DFT results

[PBEsol (partly with r2SCAN force constants) + T-matrix and Boltzmann transport] β-Si3N4 (P63/m), P on N's site, 6h N site, charge -2, P relaxed off the site, no free-carrier scattering, 1e20 defects/cm³, averaged over directions (remark: the same calculation in r2SCAN missed its lab check on dopants that give free carriers; the defect's scattering is probably a little low; this method makes the pure crystal's conductivity far too high): κ_lat(200 K) = 95.2 W m-1 K-1, κ_lat(400 K) = 53.0 W m-1 K-1, κ_lat(600 K) = 38.5 W m-1 K-1
[RPBE//r2SCAN+rVV10] Nb(110) with a terrace Br coverage of 0.8 nm⁻², etch step *NbBr2 + *Br → NbBr3(g) (the Nb is an adatom, and takes Br from the terrace), 1.23 nm^2 surface supercell (remark: not checked against measurements; a higher saddle may lie on the way): kinetic barrier = 0.47 eV, reverse activation energy from the adsorbed products = 0.03 eV